Within DFT-HSE06, Al vacancy in MgAl2SiN4 (I-42m) is found to have a (-2/-3) thermodynamic transition level above the valence band edge of 3.06 eV and a (-2/-3) thermodynamic transition level below the conduction band edge of 1.42 eV.
Ag4P2S7(11-1) (C2/c) (Ag-terminated, with S beneath) was studied in DFT-r2SCAN, where its vertical relaxation of surface silver (negative towards the centre of the slab) equals -0.70 Å.
O vacancy in Ba2LaNbO6 (C2/m) (site 4i at 0.27 0 0.2) was studied in r2SCAN with HSE06 band edges (remark: further charges may be stable), where its emission linewidth at 300 K for hole capture by the +1 charge state equals 0.60 eV.
A Dy dopant on an Y site (Dy_Y) in Y2TeSe2 (Immm) was studied in r2SCAN+rVV10 with HSE06 band edges, where its number of unpaired electrons outside 4f shells in charge state +1 equals 1 and its number of unpaired electrons outside 4f shells in charge state 0 equals 0.00.
The (100) surface of C2H6K3O8P (P-1) (ending in H over half a plane of O and K) was studied in r2SCAN+rVV10, where its vertical relaxation of surface hydrogen (negative towards the centre of the slab) equals -0.02 Å.
F on O's site in tetragonal PbTiO3 (P4mm) (site 1b at 0.5 0.5 0.84) was studied in r2SCAN with HSE06 band edges (remark: further charges may be stable), where its (+1/0) thermodynamic transition level above the valence band edge equals 2.54 eV and its (+1/0) thermodynamic transition level below the conduction band edge equals 0.52 eV.
K vacancy in K2Ca6Si4O15 (P2/c) was studied in r2SCAN with HSE06 band edges (remark: further charges may be stable), where its PL FWHM (300 K, electron capture, initial charge 0) equals 0.77 eV.
ordered Y3GeTe1.5S0.5(001) (C2/m) (terminated by a half-occupied layer of S, with Y beneath) was studied in r2SCAN+rVV10, where its vertical relaxation of surface sulfur (negative towards the centre of the slab) equals -0.19 Å.